{"compound": "bare TiN(100) versus amorphous Si3N4 with 4.3 NH2 and 4.3 NH per nm²", "system": "initial uptake of bis(ethylcyclopentadienyl)ruthenium after the inhibitor bis(dimethylamino)dimethylsilane (100 Pa; a layer with a one-molecule gap in each cell wherever it stays), precursor at 10 Pa", "method": "transition-state theory on rev-vdW-DF2//r2SCAN+rVV10 (no better than guessing on published processes)", "remark": "this method missed its lab check on sticking probabilities; first steps on ideal surfaces, not a film's selectivity; one patch of a glass that a learned potential made; the limits are for a further step that takes 1 s or no time; the slab has a lower form; this approach missed its lab check on selectivity; uptake on Si3N4 is rough; uptake on TiN(100) is rough", "lower bound of log10 of the TiN(100)-to-Si3N4 uptake-rate ratio at 150 °C": 14.8, "lower bound of log10 of the TiN(100)-to-Si3N4 uptake-rate ratio at 250 °C": 12.1, "lower bound of log10 of the TiN(100)-to-Si3N4 uptake-rate ratio at 350 °C": 10.2, "upper bound of the log10 uptake-rate ratio of TiN(100) to Si3N4 at 150 °C": 18.7, "upper bound of the log10 uptake-rate ratio of TiN(100) to Si3N4 at 250 °C": 15.2, "upper bound of the log10 uptake-rate ratio of TiN(100) to Si3N4 at 350 °C": 12.9}